DFT results

| compound | space group | case | theory | nearest-neighbour Cr–O distance, charge state +2 [Å] | Cr displacement from the ideal lattice site, charge state +2 [Å] | nearest-neighbour Cr–O distance, charge state +1 [Å] | Cr displacement from the ideal lattice site, charge state +1 [Å] | nearest-neighbour Cr–O distance, charge state 0 [Å] | Cr displacement from the ideal lattice site, charge state 0 [Å] |
|---|---|---|---|---|---|---|---|---|---|
| rutile titania | P4₂/mnm | Cr_Ti defect | DD-RSH-CAM | 1.61 | 0.29 | 1.60 | 0.25 | 1.88 | 0.01 |